Calculated properties

- Si₂CGe (P3m1, trigonal), neutral Vac_Ge (site 3 of 3), simulation box of 36 atoms: PBE N(E) within ~0.4 eV of E_F 0.171 states/eV per atom
- W₃Nb₂C₂N₃ (P3m1, trigonal), Hf_Nb (next to 6 C), 25% Hf-doped: MS2 N(E) within ~0.4 eV of E_F 0.271 states/eV per atom
- In₄NAs₂Sb (Pmm2, orthorhombic), C_As (site 1 of 2), 12.5% C-doped: LAK N(E) within ~0.4 eV of E_F 0.124 states/eV per atom
- CuAl2-type RhZr₂, Ni_Rh, site fraction 1/8: PBEsol N(E) within ~0.4 eV of E_F 1.223 states/eV per atom
- SnNi₂LaSi (I4mm, tetragonal), As_Si, site fraction 1/5: r2SCAN+rVV10 N(E) within ~0.4 eV of E_F 0.659 states/eV per atom
- Cu₃Co₃Fe₂ (P4mm, tetragonal), Zn_Cu (next to 4 Co, 4 Cu and 4 Fe), 16.7% Zn-doped: LDA N(E) within ~0.4 eV of E_F 0.957 states/eV per atom, DOS spin polarization near E_F -37.78 %, net spin magnetic moment per cell 18.41 μ_B, largest local magnetic moment (spin contribution) 2.504 μ_B
- PtNiSi2 (Pmc21), neutral Si vacancy (next to 4 Ni, 2 Pt and 2 Si), 32-atom cell: r2SCAN N(E) within ~0.4 eV of E_F 0.240 states/eV per atom
- GeSi₄C (Imm2, orthorhombic), neutral Vac_Si (site 4 of 4), simulation box of 30 atoms: GFN1-xTB (tight binding) N(E) within ~0.4 eV of E_F 0.224 states/eV per atom